The reaction O-H* + Ta(NMe2)5 → O-Ta(NMe2)4* + HNMe2 (Ta(NMe2)5 = pentakis(dimethylamido)tantalum) at a full inhibitor layer of acetic acid (bound by AcOH + OH* → C2H3O2* + H2O; 3.4 per nm²), less one molecule per cell, on amorphous SiO2 with 4.1 OH per nm² (1.45 nm² cell, gas at 10 Pa) was studied in transition-state theory on optB88-vdW//r²SCAN+rVV10 (remark: not checked against measurements; from a constrained structure, not a true saddle; one patch of a glass that a learned potential made; the slab has a lower form; with estimated vibrations), where its Arrhenius activation energy of the surface reaction starting from the adsorbed state at 250 °C equals 0.15 eV, its log10 of the rate constant from the adsorbed state in s⁻¹ at 250 °C equals 11.3 and its lg of the reactive collision probability at the surface at 250 °C equals -1.6.